Calculated properties

When KCuTi$_2$Se$_4$ (R-3m) is calculated with r²SCAN+rVV10, the E$_f$ is -1.14 eV per atom.
Measurements on LiMnPO4 (lithiophilite, Pnma) find a density of 3.34 g/cm³. We ran r²SCAN+U on lithium manganese phosphate (Pna2$_1$) and found that its crystal density is 2.97 g/cm3 and its energy above the convex hull of competing phases is 27 meV per atom.
When MgMn4Se5 (Cmcm) is calculated with r²SCAN+rVV10, the crystal density is 5.36 g/cm3, the energy above the convex hull of competing phases is 23 meV per atom and the cohesive energy of the solid is 3.93 eV per atom.
When HgPdF$_4$ (I4/mcm) is calculated with r2SCAN, the calculated E$_{gap}$ is 0.70 eV.
When Pd$_3$Pb$_2$S$_2$ (Cmcm) is calculated with r2SCAN, the E$_f$ is -0.48 eV per atom.
When A15 Mo$_3$Ir is calculated with PBE, the modulus of rigidity (G) is 110 GPa and the Young's modulus of elasticity is 292 GPa.
We ran r2SCAN on HfSiS (P4/nmm) and found that its crystal density is 7.94 g/cm3, its cohesive energy of the solid is 5.92 eV per atom and its N(E$_F$) is 0.116 per eV per atom.
We ran r2SCAN on Cs$_2$BaPa$_2$O$_7$ (I4/mmm) and found that its magnetization M is 0.00 μ_B/atom.